{"formula": "silicon-doped GaSb (F-43m) with a dopant concentration of 2.7×10²⁰ atoms/cm³ (1.56% of the gallium replaced)", "case": "periodic dopants (q = 0), undoped r2SCAN+rVV10 cell", "xc": "DFT-r2SCAN", "remark": "not checked against measurements", "SOC-induced change in E_F − E_CBM (undoped host, rigid-band approximation, same electron concentration) [eV]": -0.004}
{"formula": "GaAlAs2 (P-4m2) with Mg on 3.12% of the Ga sites (3.4×10²⁰ cm⁻³)", "case": "ordered alloy, periodic array of neutral dopants, at the undoped r2SCAN lattice", "xc": "DFT-r2SCAN", "remark": "not checked against measurements", "spin–orbit coupling (SOC) contribution to the depth of E_F below the valence band top for the pure host with rigid bands at the same hole density [eV]": 0.074}
{"formula": "InN (space group P6_3mc) doped with 8.9×10²⁰ cm⁻³ of Si replacing 2.78% of the In atoms", "case": "neutral dopants in a periodic supercell, undoped r2SCAN lattice parameters", "xc": "DFT-r2SCAN", "remark": "not checked against measurements", "SOC-induced change in E_F − E_CBM (undoped host, rigid-band approximation, same electron concentration) [eV]": -0.002}
{"formula": "BP (F-43m) with Te on 6.25% of the P sites (2.7×10²¹ cm⁻³)", "case": "periodic array of neutral dopants, at the undoped r2SCAN lattice", "xc": "DFT-r2SCAN", "remark": "not checked against measurements", "SOC-induced change in E_F − E_CBM (undoped host, rigid-band approximation, same electron concentration) [eV]": 0.000}
{"formula": "ZnO (space group P6_3mc) doped with 5.9×10²⁰ cm⁻³ of Nb replacing 1.39% of the Zn atoms", "case": "periodic array of neutral dopants, at the undoped r2SCAN lattice, site symmetry m", "xc": "DFT-r2SCAN", "remark": "not checked against measurements; another form is close in energy, and other methods may prefer it", "SOC-induced change in E_F − E_CBM (undoped host, rigid-band approximation, same electron concentration) [eV]": 0.001}
{"formula": "cubic BN (F-43m) with S at 1.56% of the N positions and a dopant density of 1.3 × 10²¹ /cm³", "case": "neutral dopants in a periodic supercell, undoped r2SCAN lattice parameters", "xc": "DFT-r2SCAN", "remark": "not checked against measurements", "SOC-induced change in E_F − E_CBM (undoped host, rigid-band approximation, same electron concentration) [eV]": 0.000}
{"formula": "sodium-doped ZnSe (F-43m) with a dopant concentration of 6.9×10²⁰ atoms/cm³ (3.12% of the zinc replaced)", "case": "neutral dopants in a periodic supercell, undoped r2SCAN lattice parameters", "xc": "DFT-r2SCAN", "remark": "not checked against measurements", "spin–orbit coupling (SOC) contribution to the depth of E_F below the valence band top for the pure host with rigid bands at the same hole density [eV]": 0.086}
{"formula": "Zn₂SnO₄ (P₄₁₂₂) with a 3.12% Zr fraction on the Zn sublattice (7.7×10²⁰ cm⁻³)", "case": "periodic array of neutral dopants, site beside 6 O, at the undoped r2SCAN lattice, site symmetry 2", "xc": "DFT-r2SCAN", "remark": "not checked against measurements; another form is close in energy, and other methods may prefer it", "SOC-induced change in E_F − E_CBM (undoped host, rigid-band approximation, same electron concentration) [eV]": 0.000}